DFT (r2SCAN) predicts that ZrTaSi2 in R-3m has a lattice constant a of 3.721 Å and a unit-cell edge length c of 18.22 Å.